Computed values

crystal, space group, system, theory, remark, result
"aqueous-phase rupture of the Zr–N linkage in Zr(OH)3-NH2, a molecular model of surface-oxidised zirconium nitride, by water alone", -, "neat H₂O, hydrolytic route, 3 added explicit H₂O", ωB97M-V/C-PCM//B3LYP-D4, this method missed its lab check; includes the metal's uptake of water; the metal may hold too few waters, "ΔG of the reactant complex vs. separated reactants (25 °C) -137.2 kJ/mol; ΔG‡ (Zr–N cleavage, 25 °C, vs. separated reactants) -82.8 kJ/mol; ΔGPC relative to isolated reactants (T = 25 °C) -105.9 kJ/mol"
sapphire (Al2O3), -, Fe substitutional on Al, HSE06, this method missed its lab check, highest stable charge state 2 e; minimum stable charge q_min -2 e
RhSi, Pnma, Cl interstitial defect, r²SCAN, a host atom left its site as it relaxed; may depend on the cell's size, point-defect relaxation volume from a 192-site supercell calculation 23.6 Å³; d_min(defect–Si) 2.13 Å; net atomic charge of the Cl defect atom from Bader analysis -0.67 e
gas-phase ion-pair formation e⁻ + NEtMe2 → (CH3)2NCHCH3⁺ + H⁻ + e⁻, -, parent molecule: ethyldimethylamine, PBE0-D3(BJ)//ωB97X-D3(BJ), not checked against measurements, 0 K thermochemical threshold energy 8.27 eV
polar orthorhombic (Pca21) HfO2 with Si on 6.25% of the cation sites, -, "(111) film at -1% biaxial strain, one quasi-random Hf30Si2O64 cell, uniform polarization reversal through the tetragonal structure", HSE06 on r²SCAN+rVV10 geometries, not checked against measurements; the tetragonal structure is distorted, ferroelectric switching barrier 23.3 meV per formula unit
gas-phase oxidative addition Ru(CH3)Cp(CO) + SiH2Cl2 → Ru(SiH2Cl)(CH3)CpCl(CO), -, -, PW6B95-D3(BJ)//ωB97X-D3(BJ), the same calculation in ωB97M-V missed its lab check on transition metals' reaction enthalpies; the bond is only partly broken in the product, H(products) − H(reactants) at 298 K -97.5 kJ/mol
bare Ru(0001) surface, -, "reaction Hf(OtBu)4 → Hf(OtBu)3* + OtBu* (Hf(OtBu)4 = tetrakis(tert-butoxo)hafnium) at a full inhibitor layer of butanal (bound by butanal → C4H7O* + ½ H2; 3.8 per nm²), 1.57 nm² supercell, gas pressure 10 Pa", transition-state theory on r²SCAN+rVV10, "not checked against measurements; the inhibitors move aside, over an unknown barrier; the product can fall back, so it assumes a further step that takes 1 s; with estimated vibrations", "log10(r_net / s⁻¹) per site at 150 °C, competing reactions neglected -28.5; log10(r_net / s⁻¹) per site at 250 °C, competing reactions neglected -24.6; log10(r_net / s⁻¹) per site at 350 °C, competing reactions neglected -23.4"
[RuO4] (solvent: water), -, "singlet, tetrahedral structure", ωB97M-V/SMD//B3LYP-D4 with no outer waters, -, orbital energy of the HOMO -12.193 eV; LUMO eigenvalue (state may have diffuse character) -2.684 eV; continuum solvation free energy ΔG_solv -30.2 kJ/mol; μ 0.00 D
SiH4 adsorbed on Si-terminated tetragonal MoSi2(112) precovered with 7.3 O per nm², -, 1.24 nm² cell, optB88-vdW//rev-vdW-DF2, the same calculation in rev-vdW-DF2 missed its lab check on clean surfaces; the surface itself rearranges; the layer rearranges into a lower form than its reference; the layer has a lower arrangement that the search missed; may include a further rebuilding of the surface, adsorption energy (negative values indicate binding) -0.35 eV; change in adsorption energy relative to the clean surface (positive = weaker binding) -0.07 eV
reaction CpH* → (Cp)* + H* on Ni-terminated δ-Ni2Si(100) (axes b < a < c), -, -, RPBE//rev-vdW-DF2, not checked against measurements, "reaction energy relative to isolated adsorbed species, without coadsorbate interactions 0.46 eV"
rutile-type TiO2 with 2 P on the Ti sublattice and 2 N on the O sublattice per 8-formula-unit cell, -, "most stable of the configurations considered, sp. gr. C2, a ≤ b (ideal rutile axes), single domain at 0 K, cell fixed at its stress-free shape and volume", r²SCAN+rVV10 with PBEsol's Born charges and ε∞, "this method missed its lab check; the rutile cell is partly reconstructed; the cell is polar, so this may be a frozen ferroelectric's response; undoped rutile TiO2 comes out much too soft", mean static relative permittivity 31.0; static εr (E ∥ a) 21.2; static dielectric constant along b 21.2; c-axis static κ 50.5
bare Co(0001) surface, -, "reaction Ru(EtCp)2 → Ru(EtCp)* + EtCp* (Ru(EtCp)2 = bis(ethylcyclopentadienyl)ruthenium) at a full inhibitor layer of acetylacetone (enol) (bound by Hacac → C5H7O2* + ½ H2; 2.7 per nm²), 1.47 nm² supercell, gas pressure 10 Pa", transition-state theory on rev-vdW-DF2//r²SCAN+rVV10, "not checked against measurements; from a constrained structure, not a true saddle; with estimated vibrations", log10 of the forward rate constant from the adsorbed state (s⁻¹) at 250 °C -35.1
uncovered amorphous HfO2 surface, -, "etch step *Hf + *OH + HF(g) → *Hf-F + H2O(g) (HF turning OH into H2O; once the site has reacted with 1 HF), in-plane supercell area: 1.19 nm2", r²SCAN+rVV10, one patch of a glass that a learned potential made, "ZPVE correction to the activation barrier from the adsorbed state -0.04 eV; difference in zero-point vibrational energy between the transition state and the separated reactants 0.02 eV; change in zero-point energy on adsorption, before reaction 0.06 eV; ΔE_ZPE for the reaction, from isolated reactants to isolated products 0.00 eV"
amorphous HfOF2 model, -, "reaction HfBr* + 3 F* → Hf vacancy + HfF3Br(g) at a top Hf atom (originally bonded to 6 F), in-plane supercell area: 1.39 nm2", ωB97M-V//r²SCAN+rVV10, not checked against measurements; one site of one small amorphous model, desorption energy of the etching product 2.97 eV
hexagonal BN, -, "C substitutional on B, at the measured lattice, charge +1, atom: N with 1 C at 1.37 Å and 2 B at 1.49 Å, 1.4 Å from the defect", PBEsol ΔSCF on r²SCAN geometries, such values missed their lab check, N 1s core-level shift relative to the perfect crystal 2.52 eV
gas-phase reaction Zr(CF3)(OMe)3 → Zr(OMe)3 + CF3, -, -, a collision-limit estimate on PBE0-D3(BJ), not checked against measurements, log10 of the upper-bound first-order rate constant (s⁻¹) in the high-pressure limit at 200 °C -12.8; log10 of the upper-bound first-order rate constant (s⁻¹) in the high-pressure limit at 300 °C -7.1; log10 of the upper-bound first-order rate constant (s⁻¹) in the high-pressure limit at 400 °C -3.1
gas-phase reaction Al(OtBu)3 → Al(OH)(OtBu)2 + Me2C=CH2, -, -, transition-state theory on ωB97M-V//PBE0-D3(BJ), not checked against measurements, "log10 of the first-order rate coefficient at the high-pressure limit, in s⁻¹, at 200 °C -13.6; log10 of the first-order rate coefficient at the high-pressure limit, in s⁻¹, at 300 °C -8.7; log10 of the first-order rate coefficient at the high-pressure limit, in s⁻¹, at 400 °C -5.3"
CO2(ads) → CO(ads) + O(ads) on RhAl(110) with mixed Al/Rh termination, -, -, rev-vdW-DF2, not checked against measurements, "reaction energy relative to isolated adsorbed species, without coadsorbate interactions -1.19 eV"
H2 surface species on a Mo3Si(110) slab with silicon termination, -, -, RPBE//rev-vdW-DF2, the same calculation in rev-vdW-DF2 missed its lab check, adsorption energy (negative values indicate binding) -0.16 eV
amorphous oxide of In and Zn in the atomic ratio 1:3, -, "In atom (bonded to 6 O; 3.61 Å from the defect) at an O vacancy holding one H (charge -1; as H on metal; the missing O was bonded to 1 In and 3 Zn; nearest metals Zn at 1.5 Å, Zn at 1.7 Å, Zn at 1.8 Å, Zn at 2.6 Å and Zn at 2.9 Å)", r²SCAN, "such values missed their lab check, which had only other elements; a learned potential made the glass; metals trap two of the electrons, and in HSE06 such forms are almost never as stable as charge +1", indium-115 quadrupolar coupling C_Q 143 MHz; asymmetry parameter of the nuclear quadrupole interaction 0.11
Heusler Ni2NbGa, Fm-3m, crystal structure from r2SCAN, r²SCAN, the lattice has imaginary phonons at 295 K in one or more functionals, ρ₀λ product (constant mean free path approximation) 12.5 ×10⁻¹⁶ Ω m²
C, Fd-3m, "ordered N-for-C substitution (1 per 16 C sites), R3m C15N cell, zero net charge, (111)[11-2] shear deformation with all other strains free to relax", r²SCAN, "the cell distorts with no load, and only one orientation of that was followed; on a k-mesh that may miss the band edges", calculated HOMO–LUMO gap under 0% shear strain (zero if the impurity introduces free carriers) 0.00 eV; calculated HOMO–LUMO gap under 1.4% shear strain (zero if the impurity introduces free carriers) 0.00 eV; calculated HOMO–LUMO gap under 3.5% shear strain (zero if the impurity introduces free carriers) 0.00 eV; calculated HOMO–LUMO gap under 5.2% shear strain (zero if the impurity introduces free carriers) 0.00 eV; calculated HOMO–LUMO gap under 6.1% shear strain (zero if the impurity introduces free carriers) 0.00 eV; calculated HOMO–LUMO gap under 7% shear strain (zero if the impurity introduces free carriers) 0.00 eV
H3PO4-induced splitting of Y(OH)2(H2O)-OY(OH)2(H2O) (Y2O3 model cluster) at its Y–O bond under aqueous conditions, -, "3 extra explicit H2O, [etchant] = 1 M, incoming ligand coordinates to the metal first", PBE0-D3(BJ)/SMD//B3LYP-D4, "this method missed its lab check; includes the metal's uptake of water; the metal may hold too few waters; forms with a further bridge, which can be much lower, were left out", "Gibbs energy of the fourth intermediate relative to the separated reactants (with the bond whole and a new group other than water on the metal, 25 °C) -153.4 kJ/mol; Gibbs energy at 25 °C of the fifth transition state, in which the yttrium–oxygen bond breaks, measured from the separate reactants -110.6 kJ/mol; ΔGPC relative to isolated reactants (T = 25 °C) -118.2 kJ/mol"
Zn(C2H4)(C2H5) + H2 abstraction channel of the gas-phase H + Zn(C2H5)2 reaction, -, -, PW6B95-D3(BJ)//ωB97X-D3(BJ), -, H(products) − H(reactants) at 298 K -49.3 kJ/mol